First-principles data

Task: estimate the r2SCAN result for InAl2N3 in Cmc21.
Answer: Raman scattering efficiency of the strongest peak above 50 cm⁻¹ 136.9 10⁻⁹ per cm and steradian, total Raman efficiency S_tot for shifts above 50 cm⁻¹ without LO lines 560.2 10⁻⁹ per cm and steradian, fraction of the total integrated Raman intensity in the strongest peak 24 % and highest Γ-point phonon frequency without LO–TO splitting 724 cm⁻¹